First-principles data

Formula & Method & Remark & Work of separation [J/m²] \\
\hline
R-3m SrSn2As2(0001) on P63/mmc YSF(0001) & r2SCAN+rVV10 & this method failed a lab check: work of separation & 0.39 \\